Simulation summary

HSE12s predicts that ordered YIn1.5Al1.5 (Pmmm) has an average volume per atom of 21.9 Å³/atom.
OFR2 predicts that NbFe4Pd (F-43m) has an E_f of -0.12 eV atom⁻¹.
rVV10 gives NaInP2Se3S3 (P1) a conduction-band effective mass of 0.30 mₑ.
hybrid DFT (HSE06) gives Pd2PtCu (P4/mmm) a frequency of the lowest Γ-point optical mode (negative values denote imaginary frequencies) of 91.29 1/cm.